First-principles data

Within HSE06, Pt(Al) in w-AlN (net charge -3, off-centre Pt in the optimised geometry) is found to have a minimum platinum–nitrogen separation within the combined coordination environment of Pt and its starting site of 2.09 Å, a Pt–N stretching force constant for the nearest N among the neighbors of Pt and of its initial site of 11.1 eV/Å², a platinum–nitrogen separation (2nd closest N atom neighbouring Pt or its initial position) of 2.14 Å, a longitudinal force constant between Pt and the 2nd nearest of the N atoms neighboring it or its starting site of 8.2 eV/Å², a minimum platinum–aluminum separation within the combined coordination environment of Pt and its starting site of 2.46 Å and a Pt–Al stretching force constant for the nearest Al among the neighbors of Pt and of its initial site of 4.8 eV/Å².